Calculated properties

| Compound | Case | Method | Remark | r(Ru-H) [angstrom] | Minimum bond distance r$_{min}$(Ru–Ru) [angstrom] | Longest Ru–Ru bond [angstrom] |
|---|---|---|---|---|---|---|
| clean Ru(0001) | surface Ru atom (bonded to H and 9 Ru; level with the adsorbate-free surface's top heavy atom; one of 2 alike) beside intact adsorbed SiMe3(NHSiMe3), adsorbed at an areal density of 0.99/nm² | r2SCAN+rVV10 | at best metastable, as a reacted form is lower | 2.03 | 2.60 | 2.73 |